Compound; Space group; System; Theory; Remark; Result; experiment
IrNi2InC; P4/mmm; -; DFT-LDA; -; cell volume per atom 12.0 A^3/atom; -
copper zinc lead selenide (Cu₂ZnPbSe₄); I4̄, #82; -; PET-OMat-S (machine-learned potential); -; softest optical mode frequency at q = 0 (negative if unstable) 56.96 1/cm; -
vanadium palladium carbide (V₂Pd₂C); R3̄m, #166; -; rMS-RPBEl; -; cell volume per atom 12.4 A^3/atom; -
intermetallic CrMoPd₈; P4/m, #83; lattice parameters set to CrMoNi₈ values; WC; -; DOS within ~0.2 eV of E_F 0.665 states/eV per atom; -
intermetallic CaLa₂Ga₃; P4/mmm, #123; -1.2% [001] uniaxial strain; BEEF-vdW; -; "DOS within ~0.2 eV of E_F 0.768 states/eV per atom; energy difference ΔE with respect to the unstrained lattice 0.219 meV atom⁻¹; uniaxial stress (+ tensile, − compressive) -0.428 GPa"; -
Be₂SnGeP₄; I4̄, #82; -; r2SCAN meta-GGA; -; softest optical mode frequency at q = 0 (negative if unstable) 121.8 1/cm; -
intermetallic Ta₃ZrW₂; P4/mmm, #123; +2% [001] uniaxial strain; r²SCAN+SOC; -; cell volume per atom 18.1 A^3/atom; -
cubic BaFeO₃; -; +1.2% equibiaxial strain in (111); HISS; -; softest optical mode frequency at q = 0 (negative if unstable) 143.4 1/cm; -
ScGe₂GaSe₅; P3m1, #156; -; r²SCAN+rVV10; -; "crystal density 5.152 g/cc; mean nearest-neighbour distance 2.585 Å; unit-cell parameter a 3.765 Å; unit cell dimension c 17.19 Å; average nearest-neighbor distance at the 6-coordinate Ga site 2.669 Å"; -
pyrite-type silica; -; at a pressure of 6 GPa; r²SCAN+D4; -; "softest optical mode frequency at q = 0 (negative if unstable) 351.4 1/cm; relative permittivity ε_r (electronic contribution, averaged over directions) 3.691; directionally averaged long-wavelength refractive index 1.921; optical birefringence (extraordinary minus ordinary) 0.000"; "SiO2 (amorphous, fused silica glass) at ambient pressure: refractive index = 1.458 (at 589 nm); SiO2 (phase not stated) at ambient pressure: electronic permittivity = 2.3 (square of refractive index); SiO2 (quartz, P3121) at ambient pressure: size of the birefringence = 0.009 (approximate value)"
indium aluminum gallium selenide (In₂AlGaSe₆); P1, #1; -; MACE-MPA-0 (machine-learned potential); -; cell volume per atom 28.6 A^3/atom; -
InGa2AlSb4; R3m; -; r2SCAN meta-GGA; -; "unit-cell parameter a 4.419 Å; unit cell dimension c 43.37 Å; crystal density 5.219 g/cc; mean nearest-neighbour distance 2.679 Å"; -
zinc gallium tin arsenide (ZnGa₂SnAs₄); I4̄2m, #121; -; GGA-PBEsol; -; formation energy from the elements -0.23 eV atom⁻¹; -
Na₄H₂O₂BrCl; Pm, #6; -; r²SCAN+D4; -; static dielectric constant κ 6.3; -
Pd5PtAg2; Immm; -; r2SCAN meta-GGA; -; "crystal density 12.69 g/cc; mean nearest-neighbour distance 2.771 Å; unit-cell parameter a 5.541 Å; cell length b 5.582 Å; unit cell dimension c 7.978 Å; average distance from Pd to its 12 nearest neighbors 2.794 Å"; -
Mg2Ga2O5; R3m; -; SevenNet-l3i5 (machine-learned potential); -; formation energy from the elements -2.17 eV atom⁻¹; -
barium magnesium fluoride (Ba₂MgF₆); P3̄m1, #164; -; r²SCAN+D4; without LO-TO splitting; highest optical phonon frequency at Γ 458 1/cm; -
zirconium titanium tantalum silicide (ZrTiTa₂Si₂); P4mm, #99; -; WC; -; theoretical bandgap energy 0.00 eV; -
silicon ditelluride; I4̄2d, #122; -; r2SCAN meta-GGA; -; "G_VRH 11.53 GPa; Hill-averaged Young's modulus 28.35 GPa; elastic modulus C11 34.82 GPa; elastic modulus C12 -0.82 GPa; elastic modulus C13 16.56 GPa; elastic modulus C33 27.90 GPa"; -
AgCuPS₄; I4̄, #82; -4.5% equibiaxial strain in (001), other strain components zero; DFT-LDA; -; theoretical bandgap energy 0.00 eV; -
AgSc₂AsSe₂; I4̄m2, #119; -; GGA-PBEsol; -; effective mass of electrons 1.08 m₀; -
CuGa₃P₂Te₂; P4̄m2, #115; -; HSE06 hybrid DFT; -; theoretical bandgap energy 1.20 eV; -
Li₂SiS₃; Cmc2₁, #36; at a pressure of 2 GPa; r²SCAN+D3(BJ); -; "softest optical mode frequency at q = 0 (negative if unstable) 90.26 1/cm; relative permittivity ε_r (electronic contribution, averaged over directions) 4.207; directionally averaged long-wavelength refractive index 2.051"; -
MgZn₃S₃Te; P3m1, #156; -; PBEsol+D3(BJ); doubtful: it includes the strain energy of another functional's geometry; formation energy from the elements -0.75 eV atom⁻¹; -
Sr5Mg; P4/mmm; -; HSE06 hybrid DFT; -; DOS within ~0.2 eV of E_F 1.104 states/eV per atom; -
Zr₂N₂O; I4/mmm, #139; -; r2SCAN meta-GGA; -; "relative permittivity ε_r (electronic contribution, averaged over directions) 5.296; directionally averaged long-wavelength refractive index 2.301; optical birefringence (extraordinary minus ordinary) -0.378"; -
HgAlSBr; P3m1; on the lattice of HgAlSCl; vdW-DF3-opt2; without LO-TO splitting; highest optical phonon frequency at Γ 503 1/cm; -
InSbGeTe4; R3m; -1% biaxial strain in the (0001) plane; r²SCAN+rVV10; -; cell volume per atom 30.0 A^3/atom; -
rocksalt tantalum carbide; -; +4.5% [110] uniaxial strain; OFR2; doubtful; energy difference ΔE with respect to the unstrained lattice 29.61 meV atom⁻¹; -
cesium potassium sodium telluride (CsKNa₂Te₂); P4mm, #99; -; HSE06 hybrid DFT; -; theoretical E_g^dir 2.715 eV; -
gallium aluminum nitride (GaAl₂N₃); Imm2, #44; -; GGA-PBEsol; -; cell volume per atom 10.8 A^3/atom; -
lead mercury zinc telluride (PbHg₂ZnTe₄); Pmm2, #25; -; mBEEF; -; formation energy from the elements -0.29 eV atom⁻¹; -